Calculated properties

At the HSE06 on r²SCAN geometries level, an O atom (bonded to 1 In and 2 Ga at 1.86 to 2.06 Å) in reduced-density amorphous InGaZnO4 (ρ = 5.53 g cm⁻³) (defect-free, quenched sample 3) (remark: such values missed their lab check; a learned potential made the glass) shows a C_Q(¹⁷O) of 4.54 MHz.